Calculated properties

Within PET-OMAD-S (machine-learned potential), GaAl₂As₂Sb in No. 8 is found to have an elastic Debye temperature of 316.4 K. Within PET-OMat-S (machine-learned potential), VMoCo₄ in No. 12 is found to have an elastic Debye temperature of 462.3 K. ordered Al₀.₅Ga₀.₅PO₄ in No. 5 was studied in MACE-MPA-0 (machine-learned potential), where its elastic Debye temperature equals 410.9 K. Within PBE+D3, LiGaSeS in No. 8 is found to have an elastic Debye temperature of 264.9 K. Within PET-OMat-S (machine-learned potential), InGaSc₄N₆ in No. 8 is found to have an elastic Debye temperature of 511.1 K. Within SevenNet-0 (machine-learned potential), ZrHfGeSiO8 in Pmmm is found to have an elastic Debye temperature of 586.2 K. RuRh in No. 123 was studied in PET-OMAD-S (machine-learned potential), where its elastic Debye temperature equals 552.5 K. InGa3As3Sb in Cm was studied in MACE-MPA-0 (machine-learned potential), where its elastic Debye temperature equals 246.7 K. Within DFT-PBEsol, ordered In₀.₅Ga₀.₂₅Al₀.₂₅P in No. 8 is found to have an elastic Debye temperature of 362.7 K. Within EAM (force field), D03 TaW₃ is found to have an elastic Debye temperature of 346.3 K. ordered In₀.₅Ga₀.₅AlO₃ in No. 8 was studied in DFT-PBEsol, where its elastic Debye temperature equals 547.3 K. ordered Cs₀.₅K₀.₅BiO₃ in No. 225 was studied in MACE-MPA-0 (machine-learned potential), where its elastic Debye temperature equals 331.8 K. Mn3Cu2AuSn2 in Pm was studied in MACE-MPA-0 (machine-learned potential), where its elastic Debye temperature equals 245.0 K. Within DFT-PBE, Sc3AlN4 in Pm-3m is found to have an elastic Debye temperature of 916.2 K. HfWO₄ in No. 2 was studied in DFT-PBE, where its elastic Debye temperature equals 461.0 K. Within MACE-MPA-0 (machine-learned potential), ScInAlGaO₆ in No. 146 is found to have an elastic Debye temperature of 582.1 K.